Task: estimate the GGA-PBE result for Ti3MoN2 (space group Imm2).
Answer: atomic volume 12.6 Å³ per atom

Q: What does MACE-MPA-0 (machine-learned potential) give for a neutral titanium vacancy (V_Ti) in Ti4Co7Ge6 (space group Im-3m) (34-atom cell, from the pure elements)?
A: The defect formation energy is 2.72 eV.

Task: estimate the PET-OMAD-S (machine-learned potential) result for Li4Zn4As3P (space group P-43m).
Answer: speed of sound (shear waves, polycrystal) 3.103 km s⁻¹ and θD from the mean sound velocity 401.1 K

In experiments on SiO2 (phase not stated), the electron affinity is 0.9 eV.
Task: estimate the LAK result for a (100) slab of α-cristobalite silica (7.6 Å film).
Answer: electron affinity (EA) 2.14 eV

Q: What does PBE+D3(BJ) give for a (0001) slab of hexagonal lanthana (6.2 Å film) (remark: doubtful: it includes the strain energy of another functional's geometry)?
A: The surface energy is 0.96 J m⁻².

Task: estimate the DFT-LDA result for the (11-20) surface of PbCdSeTe (space group R3m) (6.5 Å film).
Answer: ionization energy 5.11 eV

Q: What does HSE06 hybrid DFT give for a neutral aluminum-on-ruthenium antisite defect (Al_Ru) in RuAl2 (space group I4/mmm) (27-atom cell) (remark: doubtful: the run may have ended in a false, metastable or unconverged electronic or spin state)?
A: The total spin moment per cell is 0.181 μ_B and the largest local spin magnetic moment μ_spin is 0.036 μ_B.

Q: What does r2SCAN meta-GGA give for a neutral native palladium interstitial (Pd_i) in PdNiSi2 (space group P21/m) (32-atom cell, from the pure elements) (remark: doubtful: it includes the strain energy of another functional's geometry)?
A: The defect formation energy is -0.13 eV.

Experiment gives Al2O3 (phase not stated) an electron affinity of 1 eV.
Task: estimate the PBE0@PBE result for a (0001) slab of sapphire (aluminum oxide) (4.4 Å film).
Answer: electron affinity (EA) 1.52 eV

As measured, GaN (hexagonal, P63mc) has a band gap of 3.4 eV.
Task: estimate the HSE06@PBE result for gallium nitride (space group R-3m).
Answer: calculated E_gap 1.73 eV

Q: What does WC give for a (11-20) slab of Al2PSb (space group R3m) (10.3 Å film)?
A: The ionization energy is 4.86 eV.

Q: What does GGA-PBEsol give for a neutral tin vacancy (V_Sn) (site 2 of 2) in tin carbide (space group P63mc) (32-atom cell, Sn-rich)?
A: The defect formation energy is 6.24 eV.

Q: What does PET-OMat-S (machine-learned potential) give for a neutral manganese-on-iridium antisite defect (Mn_Ir) in Mn3Ir (space group P63/mmc) (24-atom cell, Ir-rich)?
A: The defect formation energy is 1.22 eV.

Q: What does GGA-PBE give for a (11-20) slab of ZnHgSSe (space group P3m1) (8.3 Å film)?
A: The ionization energy is 5.86 eV.

Q: What does GGA-PBEsol give for a (010) film of InAlN2 (about 12 Å thick (on the ordered crystal's own axes), with Y for the outermost In)?
A: The calculated E_gap is 0.96 eV.

Task: estimate the PET-OMat-S (machine-learned potential) result for VSn2MoO8 (space group Imm2).
Answer: K0 195 GPa

Task: estimate the MACE-MPA-0 (machine-learned potential) result for Ti3CN2 (space group C2/c) (remark: without LO-TO splitting).
Answer: maximum zone-center phonon frequency (no LO-TO splitting) 684 cm-1

Task: estimate the MACE-MPA-0 (machine-learned potential) result for ZnHgTe2 (space group P-4m2).
Answer: atomic volume 33.3 Å³ per atom

Task: estimate the vdW-DF-cx result for BiSb3Se3Te3 (space group Cm).
Answer: calculated E_LUMO − E_HOMO 0.100 eV

Q: What does GGA-PBE give for antifluorite Li2Se (space group Fm-3m)?
A: The static dielectric constant ε0 is 8.2.

Q: What does GGA-PBE give for a neutral native tin interstitial (Sn_i) in Cd2SnSe3 (space group P-3m1) (24-atom cell)?
A: The largest atomic shift in the host crystal is 2.354 Å.

Task: estimate the GGA-PBEsol result for a (100) slab of K2HgO2 (space group I4/mmm) (5.8 Å film).
Answer: average nearest-neighbor distance 2.164 Å, film thickness (nucleus to nucleus) 3.988 Å and shortest interatomic distance d_min 1.975 Å

Task: estimate the r2SCAN meta-GGA result for a (11-20) slab of Ge4Si3C (space group R3m) (5.6 Å film).
Answer: average nearest-neighbor distance 2.213 Å, film thickness (nucleus to nucleus) 4.811 Å and shortest interatomic distance d_min 1.581 Å

Task: estimate the RPBE result for ZrTa2Si6 (space group C222).
Answer: average DOS within approximately ±0.2 eV of the Fermi level 0.227 states/eV per atom